First-principles data

CsNa2SbSe3S [Cm] / r2SCAN / density: 3.597 g/cm³ / mean distance to the nearest neighbour: 2.674 Å / lattice constant a: 9.105 Å / lattice constant b: 10.88 Å / lattice constant c: 6.940 Å / β of the conventional cell: 130.1 °